First-principles data

Q: What does HSE06@PBE give for Sn₅S₃Se₇ (Cm)?
A: The calculated min. direct gap is 1.284 eV.

Q: What does PET-OMAD-S (machine-learned potential) give for Ta₂TiVC₄ (C2/m) (uniaxial [010] strain of +1.2%)?
A: The strain energy Es is 1.562 meV per atom and the σ_uniaxial (tensile > 0) is 4.314 GPa.

Task: estimate the DFT (PBEsol) result for SrHfTa2O8 (Cm) (+1.5% biaxial strain in the (001) plane).
Answer: atomic volume 13.9 A^3/atom

Q: What does r2SCAN meta-GGA give for MnSnTa₂O₈ (C2/m) (magnetic ordering: ferromagnetic)?
A: The net magnetic moment μ is 0.42 μB per atom.

Task: estimate the DFT (PBE) result for CaSrHf2O6 (P4/mmm).
Answer: average electron effective mass 0.49 m_0

Task: estimate the PET-OMat-S (machine-learned potential) result for RbHf₂PCl₆ (P4/mmm).
Answer: elastic stiffness coefficient c11 95.61 GPa, elastic stiffness coefficient c12 19.33 GPa, elastic stiffness coefficient c13 18.95 GPa, elastic stiffness coefficient c33 89.35 GPa and elastic stiffness coefficient c44 0.03 GPa

Task: estimate the HSE06@PBE result for HfSiC₂ (P6₃mc) (-0.8% isotropic strain within the (0001) plane).
Answer: calculated energy gap 1.83 eV

Q: What does DFT-LDA give for Ir₂NiAgAl₄ (Cmmm)?
A: The ΔHf is -0.65 eV per atom.